First-principles data

compound	case	method	remark	ETS relative to the separated reactants [eV]	ΔE‡ (from the adsorbed state) [eV]
β-Si3N4(0001) with 6.0 OH and 6.0 NH per nm²	reaction O-[C4H12NSi]* + MoO2Cl2 → O-MoOCl2(O[C4H12NSi])* at a full inhibitor layer of bis(dimethylamino)dimethylsilane (bound by SiMe2(NMe2)2 + H* → SiC4H12N* + C2H7N; 2.0 per nm²), 1.50 nm² cell	r²SCAN+rVV10	not checked against measurements; from a constrained structure, not a true saddle; the slab has a lower form	1.78	2.44
amorphous SiO2 with 4.1 OH per nm²	reaction O-[C3H9Si]* + HfCp2Cl2 → O-Hf(C5H5)2Cl* + [C3H9Si]Cl (HfCp2Cl2 = dichlorobis(cyclopentadienyl)hafnium) at a full inhibitor layer of (dimethylamino)trimethylsilane (bound by SiMe3(NMe2) + H* → SiC3H9* + C2H7N; 2.8 per nm²), 1.45 nm² cell	ωB97M-V//r²SCAN+rVV10	not checked against measurements; a higher saddle may lie on the way; one patch of a glass that a learned potential made; the slab has a lower form	1.78	2.54